[DFT (r2SCAN)] HfZrTiNi2Pd2As4 (space group #6): average QTAIM charge of Hf = 1.70 e, average QTAIM charge of Zr = 1.64 e, average QTAIM charge of Ti = 1.49 e, average QTAIM charge of Ni = -0.20 e, average QTAIM charge of Pd = -0.45 e, average QTAIM charge of As = -0.88 e
[DFT (r2SCAN)] Ba2Mn2OSe2F2 (space group I4/mmm): average QTAIM charge of Ba = 1.59 e, average QTAIM charge of Mn = 1.27 e, average QTAIM charge of O = -1.41 e, average QTAIM charge of Se = -1.30 e, average QTAIM charge of F = -0.85 e
[DFT (r2SCAN)] YRhCu2 (space group #139): average QTAIM charge of Y = 1.58 e, average QTAIM charge of Rh = -0.99 e, average QTAIM charge of Cu = -0.30 e
[DFT (r2SCAN)] TiNiPdAu (space group #119): average QTAIM charge of Ti = 1.55 e, average QTAIM charge of Ni = -0.15 e, average QTAIM charge of Pd = -0.57 e, average QTAIM charge of Au = -0.84 e